r2SCAN meta-GGA gives La2RuInC (P4/mmm, #123) an ε2 at 3 eV excluding the intraband (Drude) term of 9.0 and an ε2 at 5 eV excluding the intraband (Drude) term of 5.2.
r2SCAN meta-GGA gives CaIr4In2Sn4 (I-42m) a calculated bandgap of 0.00 eV.
r2SCAN meta-GGA gives Pr2Ni2Cd (P4/mbm, #127) an elastic constant C11 of 91.3 GPa, an elastic constant C12 of 60.0 GPa, an elastic constant C13 of 57.6 GPa, an elastic constant C33 of 98.7 GPa, an elastic constant C44 of 36.0 GPa and an elastic constant C66 of 36.3 GPa.
r2SCAN meta-GGA predicts that MnPd14Sn (P4/mmm, #123) has an ωp of 4.34 eV, a Fermi velocity vF (rms) of 3.28 ×10⁵ m/s, a product of resistivity and mean free path of 10.2 ×10⁻¹⁶ Ω m², a plasma frequency along the direction where it is lowest of 3.97 eV, a largest principal value of ωp of 4.51 eV and a ρ0λ along the best axis of 9.59 ×10⁻¹⁶ Ω m².
HSE06 hybrid DFT predicts that Gd2NCl3 (Pbcn) has a calculated bandgap of 4.73 eV.
r²SCAN+U predicts that MgNpO4 (Cmmm, #65) has a NN Np–O separation of 1.92 Å and a NN Mg–O separation of 2.03 Å.
r²SCAN+rVV10 gives Tl3MnPu2Se6 (C2/m, #12) a cell volume per atom of 27.9 Å3/atom.
r²SCAN+rVV10 gives AgTeS2Br (P2_1/m, #11) a cell volume per atom of 25.4 Å3/atom.